{"formula": "amorphous In-Ga oxide (In:Ga = 1:2)", "case": "O atom (bonded to 1 In and 3 Ga; 2.75 Å from the defect) at an O vacancy (charge +2; the missing O was bonded to 1 In and 2 Ga; nearest metals In at 2.4 Å, Ga at 2.5 Å, Ga at 2.6 Å, Ga at 2.8 Å and Ga at 3.2 Å)", "xc": "r²SCAN", "remark": "not checked against measurements; a learned potential made the glass; includes a lasting rearrangement of the glass; without the cell's charged background, about 0.2 eV higher per unit of positive charge; with the core hole its sign may differ", "initial-state chemical shift of the O 1s binding energy from its mean in the defect-free film [eV]": 0.10, "O 1s BE shift (initial state only, same atom, defective minus pristine) [eV]": 0.04}
{"formula": "α-cristobalite SiO2(101) with 2.4 trimethylsilyl-capped oxygen atoms and 2.4 OH groups per nm²", "case": "band of the O-H stretch of weakly hydrogen-bonded OH bonded to Si (one mode per cell) at the reacting site after the step O-H* + HfCl4 → O-HfCl3* + HCl, supercell cross-section 1.6 nm²", "xc": "GGA-PBEsol", "remark": "such values missed their lab check in r2SCAN+rVV10; one of several forms of this termination; the product may have lower forms", "vibrational frequency in the harmonic approximation [cm⁻¹]": 3695}
{"formula": "polar orthorhombic (Pca21) HfO2 with Ca on 6.25% of the cation sites and W on 6.25% of the cation sites", "case": "stress-free, one quasi-random Hf28Ca2W2O64 cell, uniform polarization reversal through the tetragonal structure", "xc": "GGA-PBEsol", "remark": "not checked against measurements", "polarization switching barrier [meV per formula unit]": 46.5, "ΔE between final and initial polarization states, E_final − E_initial, with dopants kept on their original sites [meV per formula unit]": -8.6, "spontaneous polarization P_s (half the switched charge along c) [μC/cm²]": 53.5}
{"formula": "Sr/Nb co-substituted Pca2₁ HfO2 (Sr on 3.12% of cation sites, Nb on 6.25% of cation sites)", "case": "fully relaxed, one Hf29Nb2SrO64 special quasirandom structure (SQS), single-domain, x_1 along the long axis and x_3 along P, with P referenced to fluorite", "xc": "GGA-PBEsol", "remark": "not checked against measurements", "elastic modulus C11 [GPa]": 369, "elastic modulus C22 [GPa]": 383, "elastic modulus C33 [GPa]": 370, "elastic modulus C23 [GPa]": 128, "elastic modulus C13 [GPa]": 113, "elastic modulus C12 [GPa]": 146}
{"formula": "TiSi", "sg": "Pnma", "case": "nearest-neighbor H_{i}–Va_{Ti} pair", "xc": "PBEsol + defect scattering theory", "remark": "not checked against measurements; only the initial slope, as a whole at.% may add far less", "direction-averaged residual resistivity per atomic percent in the dilute limit [μΩ cm per at.%]": 91.3}
{"formula": "wurtzite ZnO", "sg": "P63mc", "case": "K on Zn's site, charge 0, spin 1/2, about Cs symmetry, nucleus: Zn with 4 O at 1.93 to 2.04 Å, 2.04 Å from the atom with the most spin, mean of 2 alike", "xc": "r2SCAN on HSE06 geometries", "remark": "the isotropic part lacks core polarization", "isotropic hyperfine coupling constant of ⁶⁷Zn [MHz]": -14.0, "Zn-67 anisotropic HFCC A_dip (A∥ = A_iso + 2A_dip) [MHz]": -1.32}
{"formula": "perovskite BaTiO3 with 1 Ti replaced by Ta and 1 O by N in a supercell of 8 formula units", "case": "Cm symmetry, lowest in energy of the configurations tested, zero-stress cell, axes a_pc ≤ b_pc ≤ c_pc, single domain at constant strain and 0 K", "xc": "GGA-PBEsol", "remark": "the same calculation in r2SCAN+rVV10 missed its lab check; the cell is polar, so this may be a frozen ferroelectric's response", "smallest principal value of the zero-frequency dielectric tensor": 42.0, "intermediate principal static dielectric constant": 60.2, "highest principal value of the static permittivity tensor": 71.4}
{"formula": "H_O in a-InWO (In:W = 14:1)", "xc": "r²SCAN", "remark": "a learned potential made the glass; not checked against measurements; only 4 of 12 sites gave a value", "reaction energy per H for filling the vacancy with H from H2(g), standard deviation over sites (q = 0 empty, q = +1 filled, E_F at CBM) [eV]": 0.50}
{"formula": "reaction Ir(acac)3(g) + 5/4 CH3OH(g) → Ir(s) + 4 CH3CHO(g) + 5/2 C2H4(g) + 13/4 CO(g)", "case": "acac: acetylacetonate", "xc": "r2SCAN+rVV10//rev-vdW-DF2", "remark": "this method missed its lab check, putting depositions too far uphill", "electronic energy of reaction [eV]": 7.08, "free energy change of the reaction at 200 °C, 1 bar of each gas [eV]": 0.25, "free energy change of the reaction at 300 °C, 1 bar of each gas [eV]": -1.01, "free energy change of the reaction at 400 °C, 1 bar of each gas [eV]": -2.27}
{"formula": "B diffusion along the coincidence interface of Mo(110) with Si-terminated 3C-SiC(111)", "case": "surface cell ratio 6:5, misorientation 19.5°, ε1 = 2.3% and ε2 = 0.2% in SiC", "xc": "GGA-PBEsol", "remark": "the same calculation in r2SCAN missed its lab check; an idealized interface; some host atoms leave their sites in the lowest form", "activation energy for diffusion along [-111] (including any defect formation energy) [eV]": 1.10, "activation energy for diffusion along [1-12] (including any defect formation energy) [eV]": 2.02, "minimum activation energy over directions, referenced to bulk diffusion [eV]": -0.14, "activation energy of the triple product sδD_gb minus that of bulk diffusion (easiest direction) [eV]": -2.25}
{"formula": "one hafnium atom on an unsupported 1T-HfS2 monolayer with two sulfur vacancies, one on each side, at the closest possible distance", "xc": "RPBE on r2SCAN+rVV10 geometries", "remark": "not checked against measurements; assumes that the spin changes freely; a site away from the opening is lower", "through-plane migration barrier across the sheet from the deepest site [eV]": 1.80}
{"formula": "(Ca, Zr) co-doped layered hexagonal AlN with 8.33% Ca and 8.33% Zr on the cation sites, layers held flat", "case": "ε_xx = ε_yy = -2% referred to the wurtzite phase's (0001) plane, one SQS realization, Al40Ca4Zr4N48", "xc": "r2SCAN+rVV10", "Bader charge of Al (average) [e]": 2.51, "Bader charge of Ca (average) [e]": 1.35, "Bader charge of Zr (average) [e]": 2.31, "Bader charge of N (average) [e]": -2.40}
{"formula": "the reaction Rh(CH2CHCH2)(CO)* → Rh(CH2CHCH2)* + CO* on Si-terminated MnP-type RhSi(011) (axes b < a < c) precovered with 15.2 Si per nm²", "case": "1.58 nm² cell", "xc": "optB88-vdW//rev-vdW-DF2", "remark": "the same calculation in rev-vdW-DF2 missed its lab check on clean surfaces' barriers; the surface itself rearranges", "intrinsic activation energy of the surface step, from the adsorbed reactant [eV]": 0.31, "reverse E_a relative to isolated adsorbed products [eV]": 0.51}
{"formula": "bare GaN(10-10) surface", "case": "Cl atom (in CH3AlCl; bonded to Al, and to Ga of the surface) of reacted AlMe2Cl (split into CH3AlCl (on Ga and N) and CH3 (on Ga)), adsorbed at an areal density of 1.01/nm²", "xc": "PBEsol ΔSCF on r2SCAN+rVV10 geometries", "remark": "not checked against measurements; other products may be lower", "core-level Cl 2p3/2 binding-energy shift relative to Cl bonded to Al in gaseous AlMe2Cl [eV]": -0.90}
{"formula": "MoSi2", "sg": "I4/mmm", "case": "Nb_{Mo}, chemical potentials bounded by the elemental phases or spontaneous vacancy formation, competing compounds not considered", "xc": "PBEsol on r2SCAN geometries", "remark": "not checked against measurements; may not be converged with the cell's size", "heat of solution of bulk niobium at the Mo-rich limit [eV]": 0.14, "heat of solution of bulk niobium at the Si-rich limit [eV]": -1.67}
{"formula": "H3PO4-assisted hydrolysis of the Si–N bond in the silicon nitride cluster model Si(NH2)3-NH2 in aqueous solution", "case": "with 3 extra explicit water molecules and 1 M etchant, via an associative route", "xc": "ωB97M-V/SMD//B3LYP-D4", "remark": "this method missed its lab check", "E_el(TS1, Si-O formation) − E_el(separated reactants) [kJ/mol]": -69.4, "electronic energy of INT1 (adduct) relative to the isolated reactants [kJ/mol]": -86.2, "electronic energy of TS2 (2 H transfers) relative to the separated reactants [kJ/mol]": -84.0, "INT2 (adduct) electronic energy relative to infinitely separated reactants [kJ/mol]": -161.9}
{"formula": "amorphous InGaZnO_x (In/Ga/Zn molar ratio 1/3/6)", "case": "O atom (bonded to 2 In, 1 Ga and 1 Zn; 2.82 Å from the defect) at an O vacancy with one H 2.4 Å away (charge -1; as H on metal; the missing O was bonded to 2 In, 1 Ga and 1 Zn; the metals nearest to the vacant site are In at 1.7 Å, Ga at 1.9 Å, Zn at 2.3 Å, In at 2.6 Å and Zn at 3.4 Å)", "xc": "r²SCAN", "remark": "such values missed their lab check; a learned potential made the glass; it may ionize in a larger cell; metals trap two of the electrons, and in HSE06 such forms are almost never as stable as charge +1", "electric quadrupole coupling constant C_Q of the O-17 nucleus [MHz]": -2.06, "asymmetry parameter of the nuclear quadrupole interaction": 0.83}
{"formula": "β-Si3N4", "sg": "P63/m", "case": "Nb_{Si}, charge -1, spin 1, about Cs symmetry, nucleus: Si with 4 N at 1.67 to 1.78 Å, 2.84 Å from the atom with the most spin", "xc": "HSE", "net spin within the atom's Voronoi cell [electrons]": 0.022, "local s-channel spin population (PAW-sphere projection) [electrons]": 0.004, "p-projected spin magnetization within the atom's PAW sphere [electrons]": 0.002, "d-projected spin magnetization within the atom's PAW sphere [electrons]": 0.007}
{"formula": "AlN", "case": "nearest-neighbor Mg_{Al}–Ti_{Al} pair, q = +1, S = 1/2, approximate Cs symmetry", "xc": "DD-PBE0 on HSE06 geometries", "N↑ − N↓ summed over all Al atoms [electrons]": -0.01, "N↑ − N↓ summed over all Mg atoms [electrons]": 0.03, "N↑ − N↓ summed over all N atoms [electrons]": 0.98, "N↑ − N↓ summed over all Ti atoms [electrons]": 0.00}
{"formula": "amorphous GeS2 with one added Mo atom", "case": "charge q = +1, average of all cells", "xc": "r2SCAN+rVV10 on r2SCAN geometries", "remark": "not checked against measurements; a learned potential made the glass; the guest binds to a flaw of the glass in some cells; a lower path may be missing", "E_m for migration 10 Å away from the lowest-energy site [eV]": 2.60}
{"formula": "amorphous InGaZnO4 surface model (OH coverage = 6.9 nm⁻²)", "case": "band of the bend of OH bonded to Hf and In (the higher in wavenumber of 2 such; one mode per cell) at the reacting site after the step O-HfCl3* + H2O → O-HfCl2(OH)* + HCl (earlier: HfCl4 binds at O-H and loses Cl as HCl), supercell cross-section 1.2 nm²", "xc": "rev-vdW-DF2", "remark": "not checked against measurements; one small patch, and a learned potential made the glass; other bonds also changed, which the equation doesn't show; the product may have lower forms", "IR band intensity per simulation cell (electric field along the surface normal) [km/mol]": 15}
{"formula": "surface reaction Al(CH3)3Cl* → Al(CH3)2Cl* + CH3* over Al-terminated D0_23-ZrAl3(110)", "xc": "harmonic transition-state theory on rev-vdW-DF2", "remark": "this method missed its lab check on barriers", "log10(k_1/s⁻¹), forward step, T = 200 °C": 9.0, "log10(k_1/s⁻¹), forward step, T = 300 °C": 9.7, "log10(k_1/s⁻¹), forward step, T = 400 °C": 10.1, "log10 of the reverse rate constant in s⁻¹ at 300 °C, per site at unit coverages": 3.9}
{"formula": "aqueous Si-N acid hydrolysis of SiF3-N(SiH3)2 (SiN cluster model) with H3O⁺", "case": "no further explicit solvent waters, etchant at 1 M, associative pathway", "xc": "PBE0-D3(BJ)/SMD//B3LYP-D4", "remark": "this method missed its lab check; with so few waters the barrier may be far off; ωB97M-V's Si-N barriers are far below those from measured etch rates", "ΔG‡ at 25 °C (maximum rise in G from the reactants or any prior minimum) [kJ/mol]": 95.1, "log₁₀(k_TST/s⁻¹) per bond (25 °C, [etchant] = 1 M)": -3.9}
{"formula": "amorphous InZnO_x (In/Zn = 2/1)", "case": "In atom (neighbours O at 2.10, 2.12, 2.17 and 2.32 Å; H at 1.77 Å; nearest metal In at 2.98 Å; 1.77 Å from the defect) at an O vacancy with one H 2.8 Å away (charge -1; as H on metal; the missing O was bonded to 3 In; the metals nearest to the vacant site are In at 1.4 Å, Zn at 2.0 Å, Zn at 2.4 Å, In at 2.5 Å and Zn at 3.2 Å)", "xc": "r2SCAN ΔSCF", "remark": "not checked against measurements; a learned potential made the glass; the structure isn't a minimum in HSE06; it may ionize in a larger cell; metals trap two of the electrons, and in HSE06 such forms are almost never as stable as charge +1; without the cell's charged background, about 0.2 eV higher per unit of positive charge", "core-electron binding energy shift ΔCEBE of In 3d from the In mean in the defect-free film [eV]": 0.10}